compound & space group & system & theory & electron affinity χ [eV] \\
\hline
(010)-oriented ScAl$_{5}$N$_{6}$ surface & C2/m, No. 12 & film thickness 13.2 Å & vdW-DF-cx & 3.8 \\